Formula, Functional, Result
Fe Σ3(111) grain boundary co-doped with Ti and Zr, our DFT code (PBE), segregation energy -0.977 eV per solute; boundary expansion 1.54 Å
Σ7(21-30) grain boundary in ruthenium with segregated tantalum, our DFT code (PBE), segregation energy -1.12 eV per solute; embrittling potency -0.391 eV per solute; segregation energy of the least bound solute -1.12 eV; boundary expansion 0.817 Å
Σ7(21-30) GB in Ru with two segregated B solutes, PBE, segregation energy -1.92 eV per solute; embrittling potency -0.201 eV per solute; segregation energy of the least bound solute -1.82 eV; boundary expansion 0.435 Å
hafnium-decorated Σ3(112) boundary of iron, VASP (PBEsol), segregation energy -0.381 eV per solute; segregation energy of the least bound solute -0.381 eV; boundary expansion 0.889 Å
Cu Σ5(210) grain boundary co-doped with B and Ta, PBE, segregation energy -1.62 eV per solute; embrittling potency -0.654 eV per solute; segregation energy of the least bound solute -1.92 eV; boundary expansion 0.945 Å
Σ5(310) grain boundary in copper with segregated hafnium, our DFT code (PBE), segregation energy -1.47 eV per solute; embrittling potency -1.34 eV per solute; segregation energy of the least bound solute -1.47 eV; boundary expansion 1.10 Å
Σ5(310) grain boundary in vanadium with segregated boron, our DFT code (PBE), segregation energy -2.77 eV per solute; embrittling potency -1.52 eV per solute; segregation energy of the least bound solute -2.77 eV; boundary expansion 0.343 Å
Fe Σ3(111) grain boundary co-doped with B and W, our DFT code (PBE), segregation energy -1.16 eV per solute; embrittling potency -0.516 eV per solute; boundary expansion 0.953 Å